Calculated properties

When Ag₄Mn₃O₈ in R32 is calculated with hybrid DFT (HSE06), the computed minimum vertical gap between the valence and conduction bands is 2.08 eV and the computed band-gap energy (incl. SOC) is 2.06 eV.
When the (111) facet of Ge₂MgO₇Sr₂ melilite is calculated with DFT (r2SCAN), the surface formation energy is 1.06 J m⁻².
We ran an optimally tuned hybrid (PBE-based) on LaSe₂ in P2₁/c and found that its tuned percentage of short-range HF exchange is 32.7 % and its spread of the WF selected for tuning is 2.88 Å².
When In₂SnTe in I-42d is calculated with r2SCAN+rVV10, the V/N is 36.0 Å³ per atom.
When B₃NbW in Cmcm is calculated with DFT (r2SCAN), the net spin moment is 0.00 μ_B/atom.
We ran DFT (r2SCAN) on the (013) facet of IrNiZr in Imma (without spin polarization) and found that its vacuum work function is 4.27 eV.
We ran r2SCAN+rVV10 on Cs3Nb2Cl9 in P63/mmc and found that its shear modulus G is 10 GPa and its Young's modulus of elasticity is 24 GPa.
We ran DFT (r2SCAN) on C₄HfNb₃ in Pm-3m and found that its intraband plasma energy at the r2SCAN level is 6.76 eV, its r2SCAN square-wire resistivity ρ (w = 8 nm, T = 300 K) is 32.5 μΩ cm, its Ziman resistivity ρ_e-ph at T = 77 K (r²SCAN) is 3.43 μΩ cm, its electron transport lifetime τ_tr at room temperature (Drude model, r2SCAN) is 4.2 fs, its phonon-limited temperature coefficient of resistivity α (r2SCAN, 300 K) is 0.402 % per K and its resistivity anisotropy ρ_max/ρ_min is 1.00.
When CaFeO6Si2 (C2/c) is measured, the bulk modulus is 120 GPa (hedenbergite, single crystal, 298 K, adiabatic). We ran DFT (r2SCAN) on CaFeO₆Si₂ hedenbergite and found that its bulk elastic modulus is 118 GPa.
We ran DFT (r2SCAN) on the (101) facet of AgGa₆Na in P4/mmm and found that its vacuum work function is 3.75 eV.
We ran DFT (r2SCAN) on GeMgO₆Te in P-31c and found that its largest principal value of the r2SCAN BTE lattice thermal conductivity tensor at room temperature is 14.61 W/m-K.
When NbPSe in Immm is calculated with DFT (r2SCAN), the enthalpy of formation is -0.83 eV per atom.
We ran r2SCAN+U on CrNbO₄ in C2/m and found that its maximum magnetic moment on an individual atom is 2.40 μB, its magnetisation μ_0M is 0.00 T and its min(E_non-FM) − E_FM is -2 meV per magnetic atom.
When Fe₇Pt in Im-3m is calculated with DFT (r2SCAN), the bulk elastic modulus is 194 GPa.
When AlGa₂InO₆ in Pna2₁ is calculated with DFT (r2SCAN), the bulk elastic modulus is 181 GPa.
We ran DFT (r2SCAN) on the (01-1) surface of Ba2Ru7O18 in P-1 and found that its surface formation energy is 1.11 J m⁻².
We ran hybrid DFT (HSE06) on Rb₂S₄Te in C2/m and found that its V/N is 30.6 Å³ per atom.
In experiments on HgS (hexagonal, P3121), the band gap is 2.0 eV (300 K). We ran hybrid DFT (HSE06) on HgS in P6₃mc and found that its computed minimum vertical gap between the valence and conduction bands is 0.37 eV.
When Fe₁₂Mn₁₇ in I-43m is calculated with r2SCAN+DMFT at 600 K with a fixed double counting, paramagnetic, with an assumed rate for phonons, the DMFT resistivity at 600 K is 126 μΩ cm and the paramagnetic DMFT Seebeck coefficient at 600 K is -5 μV K⁻¹.
When CaSnSr in Pnma is calculated with G0W0 with the Wannier-Mott model (from r2SCAN) (remark: with the binding by the Wannier-Mott model), the computed E_g^opt (G0W0+BSE) is 0.83 eV and the lowest G₀W₀-BSE excitation energy at Q = 0 is 0.83 eV.
We ran the Boltzmann equation for a metal (on r2SCAN's electron-phonon coupling, with PBEsol's spin-orbit correction) on Hf₃Tc₂Tl in P4/mmm and found that its conduction-electron mean free path at room temperature calculated with r2SCAN plus any correction for spin-orbit interaction is 8.4 nm, its ρ_ph(300 K) is 27.18 μΩ cm, its r2SCAN resistivity of a square wire of width 8 nm at room temperature, including any spin-orbit correction is 40.1 μΩ cm, its Drude momentum relaxation time of electrons at room temperature in r2SCAN, with any spin-orbit coupling correction included is 13.0 fs, its maximum-to-minimum directional resistivity ratio from r2SCAN with any spin-orbit coupling correction is 2.63 and its lowest principal value of ρ_e-ph at room temperature from r2SCAN with any correction for spin-orbit interaction is 21.56 μΩ cm.
We ran DFT (r2SCAN) on NOTi₃ in Pm and found that its shear modulus G is 112 GPa and its Young's modulus of elasticity is 277 GPa.
We ran r2SCAN+U on the (310) facet of GeMnO₄ in I4₁md (remark: may be polar) and found that its surface formation energy is 1.38 J m⁻².
When Na₇Tl in Fm-3m is calculated with DFT (r2SCAN), the shear modulus G is 4 GPa and the Young's modulus of elasticity is 10 GPa.
We ran hybrid DFT (HSE06) on CdCs₂Se₄Sn in I-42m and found that its computed minimum vertical gap between the valence and conduction bands is 2.68 eV.
We ran DFT (r2SCAN) on Ge₆Os₇Sc₄ in Im-3m (remark: the magnetic order is undecided) and found that its net spin moment is 0.09 μ_B/atom.
When the (111) facet of Ni₆VW in P4/mmm is calculated with DFT (r2SCAN), the surface formation energy is 2.82 J m⁻².
We ran r2SCAN+rVV10 on CaHgSn in P6₃mc and found that its V/N is 25.8 Å³ per atom.
When CoSe₈Ti₄ in C2/m (wavelength: 633, thickness: 10) is calculated with DFT (r2SCAN), the mean absorption cross section per unit volume of a small sphere in water at wavelengths from 400 to 700 nm is 13.3 μm² per μm³, the mean absorption cross section per unit volume of a small sphere in water at wavelengths from 700 to 1350 nm is 6.2 μm² per μm³ and the mean imaginary relative permittivity ε″ due to interband transitions in the 800–2500 nm range is 15.1.
When Sc₃SiTe₂ in C2/m is calculated with r2SCAN+rVV10, the bulk elastic modulus is 72 GPa.
When CuSi₃Sr₂ in Fmmm is calculated with DFT (r2SCAN), the r2SCAN resistivity of a square wire of width 8 nm at room temperature, including any spin-orbit correction is 98.8 μΩ cm, the Drude momentum relaxation time of electrons at room temperature in r2SCAN, with any spin-orbit coupling correction included is 40.6 fs, the Ziman resistivity ρ_e-ph at T = 77 K (r²SCAN plus SOC correction, if any) is 5.23 μΩ cm, the Drude plasma frequency from r2SCAN, SOC-corrected where applicable is 1.69 eV, the phonon-limited TCR at room temperature is 0.388 % per K and the maximum-to-minimum directional resistivity ratio from r2SCAN with any spin-orbit coupling correction is 2.66.
When Lu₁₁Sn₁₀ in I4/mmm is calculated with DFT (r2SCAN), the mean imaginary relative permittivity ε″ due to interband transitions in the 800–2500 nm range is 31.4, the mean absorption cross section per unit volume of a small sphere in water at wavelengths from 700 to 1350 nm is 4.7 μm² per μm³ and the mean absorption cross section per unit volume of a small sphere in water at wavelengths from 400 to 700 nm is 13.0 μm² per μm³.